Simulation summary

r²SCAN gives ordered Sn0.5Ge0.25Si0.25 (space group P-4m2) an E_form of 0.09 eV atom⁻¹.

GGA-PBE gives ordered Ta0.25Nb0.75P (space group Pmm2) (remark: doubtful: it includes the strain energy of another functional's geometry) an E_form of -1.02 eV atom⁻¹.

GGA-PBEsol predicts that ordered In0.5GaAl0.5O3 (space group Cm) has an E_form of -2.10 eV atom⁻¹.

MACE-MPA-0 (machine-learned potential) gives Ag5Ge2 (space group R-3m) an E_form of 0.13 eV atom⁻¹.

PET-OMAD-S (machine-learned potential) predicts that Ga2AlN3 (space group P3m1) (P3m1-ordered, unlike-pair fraction 17%) has an E_form of -0.90 eV atom⁻¹.

SevenNet-l3i5+D3(BJ) (machine-learned potential) predicts that ordered Hf0.5Ti0.5F4 (space group P2) has an E_form of -3.53 eV atom⁻¹.

r²SCAN predicts that ordered Mg0.2Zn0.8S (space group I-4) has an E_form of -1.11 eV atom⁻¹.

GGA-PBEsol gives Sn3Se4Te2 (space group P-3m1) (remark: doubtful: it includes the strain energy of another functional's geometry) an E_form of -0.26 eV atom⁻¹.